Formula & Symmetry & Functional & Volume [Å³ per atom] \\
\hline
Mg$_{5}$Pd$_{3}$Ag & P6$_{3}$/mcm & r2SCAN & 17.1 \\